[r2SCAN+rVV10] InGeTe₃ (R3̄): smallest germanium–germanium separation d_min = 2.41 Å, Ge–Te nearest-neighbor distance = 2.58 Å, In–Te nearest-neighbor distance = 3.01 Å